Simulation summary

We ran r2SCAN+U+rVV10 on CoMoTeO$_6$ (space group No. 18) and found that its absolute value of the spin moment μ$_S$ at the Co site (SOC included) is 2.61 μ_B.

We ran r²SCAN on RbSb(SO4)2 (space group R32) and found that its electron band mass is 8.70 m₀.

We ran r²SCAN on PdCu14As (space group Amm2) and found that its Pd 4d electron count per atom (filled states) is 9.4, its mean energy of the filled palladium 4d states measured from the Fermi level is -3.58 eV, its Cu 3d electron count per atom (filled states) is 9.8, its mean energy of the filled copper 3d states measured from the Fermi level is -2.99 eV, its As 4s electron count per atom (filled states) is 1.7 and its mean energy of the filled arsenic 4s states measured from the Fermi level is -11.82 eV.

When NaBaFeH6 (space group F-43m) is calculated with r²SCAN, the Ba 5p electron count per atom (filled states) is 6.0, the band center ε_5p − E$_{VBM}$ of occupied Ba states is -12.34 eV, the Fe 3d electron count per atom (filled states) is 6.9, the band center ε_3d − E$_{VBM}$ of occupied Fe states is -1.50 eV, the H 1s electron count per atom (filled states) is 1.4 and the band center ε_1s − E$_{VBM}$ of occupied H states is -3.03 eV.

We ran r²SCAN on Hf2Pd2Cu2InGa (space group P-4m2) and found that its R(450 nm) is 36 %, its R(550 nm) is 43 %, its R(633 nm) is 55 % and its R(650 nm) is 57 %.

We ran r²SCAN on SrCd$_4$O$_5$ (space group No. 87) and found that its effective mass of conduction electrons within the a–b plane is 0.20 m₀ and its effective mass of electrons along the crystallographic c axis is 0.25 m₀.

We ran r²SCAN on Ca$_3$Pa$_2$MgP$_6$ (space group No. 12) and found that its theoretical band gap is 1.22 eV.

When CaBi2O6 (space group P42/mnm) is calculated with r²SCAN, the Bi 6s electron count per atom (filled states) is 1.0, the band center ε_6s − E$_{VBM}$ of occupied Bi states is -8.86 eV, the Bi 6p electron count per atom (filled states) is 1.1, the band center ε_6p − E$_{VBM}$ of occupied Bi states is -3.93 eV, the O 2p electron count per atom (filled states) is 5.0 and the band center ε_2p − E$_{VBM}$ of occupied O states is -1.93 eV.

We ran HSE06 on CsTl(HF$_2$)$_2$ (space group No. 97) and found that its theoretical band gap is 6.46 eV.

We ran r²SCAN on Ca$_2$Rh$_5$InSi$_2$ (space group No. 127) and found that its interband ε$_2$ at 0.5 eV is 44, its interband ε$_2$ at 0.75 eV is 27, its interband ε$_2$ at 1 eV is 36, its interband ε$_2$ at 1.25 eV is 27, its interband ε$_2$ at 1.5 eV is 21 and its interband ε$_2$ at 2 eV is 19.

When CaPd$_3$In$_2$ (space group No. 194) is calculated with r²SCAN, the Pd 4d electron count per atom (filled states) is 9.4, the mean energy of the filled palladium 4d states measured from the Fermi level is -2.97 eV, the In 5s electron count per atom (filled states) is 1.2, the mean energy of the filled indium 5s states measured from the Fermi level is -5.78 eV, the In 5p electron count per atom (filled states) is 2.1 and the mean energy of the filled indium 5p states measured from the Fermi level is -2.91 eV.

We ran r²SCAN on RbNbTeO6 (space group Imma) and found that its volume is 15.2 Å³/atom.

We ran r²SCAN on LaY2SnN (space group P4/mmm) and found that its electric field gradient V$_{zz}$ at La is -22.8 ×10²¹ V/m², its η$_Q$(La) is 0.00, its La NQCC (absolute value) is 113 MHz, its highest-frequency La NQR line is 24.3 MHz, its electric field gradient V$_{zz}$ at Y is -18.0 ×10²¹ V/m² and its η$_Q$(Y) is 0.04.

We ran r2SCAN+rVV10 on C20H17NO (space group P-1) and found that its E above hull is 167 meV atom⁻¹, its cohesive energy E$_c$ is 5.22 eV/atom and its ρ is 1.34 g/cm3.

We ran r2SCAN+rVV10 on In3SbS6 (space group P21/m) and found that its S 3p electron count per atom (filled states) is 4.6 and its band center ε_3p − E$_{VBM}$ of occupied S states is -2.36 eV.

When Gd(SH)$_3$ (space group No. 176) is calculated with HSE06, the theoretical band gap is 3.00 eV.

We ran r²SCAN on NaSrBi (space group No. 189) and found that its r²SCAN bandgap excluding SOC is 0.85 eV.

When LaNiO3 (space group Imma) is calculated with r2SCAN+U, the enthalpy of formation is -2.48 eV/atom.

When Y$_5$AgTe$_4$ (space group No. 87) is calculated with r2SCAN+rVV10, the D(E$_F$) is 0.33 per eV per atom.

When Mn$_5$Fe$_4$O$_{12}$ (space group No. 2) is calculated with HSE06, the theoretical band gap is 1.87 eV.

We ran r²SCAN on La$_3$Pd$_4$Si$_2$ (space group No. 12) and found that its enthalpy of formation is -0.91 eV/atom.

We ran r2SCAN+rVV10 on IrAsTe$_4$ (space group No. 10) and found that its volume is 25.7 Å³/atom.

When BaNi$_3$Sb$_2$ (space group No. 12) is calculated with r²SCAN, the ε$_1$ at 633 nm is 0.55 and the ε″(633 nm) is 11.

We ran r²SCAN on Pt$_2$TiAl (space group No. 59) and found that its d$_{NN}$(Pt–Al) is 2.68 angstrom and its d$_{NN}$(Pt–Ti) is 2.72 angstrom.